[r²SCAN+rVV10] AgC4N3 [Ima2]: electrons' distance to the next band at their edge = 0.24 eV, holes' least distance to the next band, among the states near their edge = 0.01 eV, hole mass in the lightest direction = 1.19 mₑ, hole mass in the heaviest direction = 6.38 mₑ, distance from the holes' edge to the other spin's = 0.00 eV, holes' distance to the next band at their edge = 0.35 eV
[r²SCAN+rVV10] CdF2·H2O [P21]: bulk modulus = 46 GPa